With r2SCAN, we obtain for the (011̄2) face of Ni₂Fe₃SnP₆O₂₄ [R3] (terminated by half a plane of Ni over 2 O) a work function of 7.75 eV. Calculations on the (101) face of Ba₈As₅Se [I4̄] (terminated by half a plane of As over Ba and Se) with r²SCAN+rVV10 yield a work function of 3.11 eV. Calculations on the (101) face of Ga₁₀PdLa₂ [I4/mmm] (terminated by half a plane of La over Ga) with r2SCAN yield a work function of 3.57 eV. Calculations on the (001) surface of Ti2Pt2GaSb [I-42d] (ending in 2 Pt over Ti2GaSb) with r2SCAN yield a work function of 4.41 eV.